{"formula": "ZnAl₂O₄ spinel", "sg": "Fd3̄m, No. 227", "xc": "r2SCAN", "theoretical minimum direct band gap [eV]": 4.770}